Ag$_{5}$Pb$_{2}$O$_{6}$ (P$\bar{3}$1m) / r²SCAN+rVV10 / density of states within about 0.4 eV of the Fermi energy: 0.095 states/eV per atom
SiGe (P1), substitutional magnesium on the silicon site ($\mathrm{Mg_{Si}}$) (site 3 of 4), 1/16 substitution / vdW-DF-C09 (remark: doubtful: it includes the strain energy of another functional's geometry) / substitutional energy: 1.4 eV
CrCl$_{3}$ (chromium(III) chloride), 2D sheet / PBE / electron affinity χ: 4.6 eV
CoTe$_{2}$ (cobalt ditelluride) (P$\bar{3}$m1), 2D sheet, 2L / LDA / vacuum work function: 5.0 eV
ScAlN$_{2}$ (P4/mmm) / r2SCAN / volume: 10 Å3/atom
(001)-oriented orthorhombic SrCuO$_{2}$ surface, 4.0-Å-thick slab / PBE / average nearest-neighbor distance: 2.000 Å / slab thickness between the outermost nuclei: 2.379 Å / shortest interatomic distance d$_{min}$: 1.836 Å
TaMoC$_{2}$ (P$\bar{6}$m2) / PBEsol / density of states within about 0.4 eV of the Fermi energy: 0.503 states/eV per atom
FeNiZnSn (P4mm) / MACE-MPA-0 (machine-learned potential) (remark: doubtful: it relaxed to a cell whose proportions differ from the given one's by over 8%) / bulk modulus B: 104 GPa